[HISS] Si vacancy with added H near the interface of nitrided SiO2 on 4H-SiC(11-20), 2.2 Å into the 4H-SiC from interface 1 (remark: one site in one model; the defect moves or rebonds away from this site; includes a wider rearrangement of the stack; the passivant doesn't stay bonded at the defect; its depth differs with its charge; not checked against measurements): energy released on binding a free H atom, with the defect in charge state +1 both before and after = 2.43 eV
[transition-state theory on rev-vdW-DF2//r2SCAN+rVV10] α-cristobalite SiO2(101) with 4.9 single silanols per nm², reaction O-W(NtBu)2(NMe2)* + NH3 → O-W(NtBu)2(NH2)* + HNMe2 (co-reactant's ligand exchange; following O-H* + W(NtBu)2(NMe2)2 → O-W(NtBu)2(NMe2)* + HNMe2; the grafted W is bonded to one O of the surface), 1.63 nm² cell (remark: r2SCAN+rVV10 missed its lab check on barriers; a higher saddle may lie on the way; the products lie above the transition state): log10 of the reaction rate per free site (s⁻¹) from the gas phase at 1 Torr and 100 °C = -2.9, log10 of the reaction rate per free site (s⁻¹) from the gas phase at 1 Torr and 200 °C = -2.1, log10 of the reaction rate per free site (s⁻¹) from the gas phase at 1 Torr and 300 °C = -1.6, log10 of the reaction rate per free site (s⁻¹) from the gas phase at 1 Torr and 400 °C = -1.2, log10 k for the surface reaction of the adsorbed reactant (k in s⁻¹, 100 °C) = -1.0, log10 k for the surface reaction of the adsorbed reactant (k in s⁻¹, 200 °C) = 1.5